Simulation summary

## SSb₃Sc₅ (space group P-31m)
HISS results
DOS near EF (about ±0.4 eV): 0.498 states/eV per atom